First-principles data

Compound, Space group, Functional, Mean distance from Te to its 3 nearest neighbours [Å]
PdCuTe4, No. 10, r2SCAN meta-GGA, 2.720